First-principles data

crystal	symmetry	functional	volume [Å³ per atom]
SiBiTe3	P-31m	rVV10	34.5